Calculated properties

Within DFT-r2SCAN, La2Pd3GeSi4 (P-4m2) is found to have a mean atomic volume of 18.6 Å³/atom.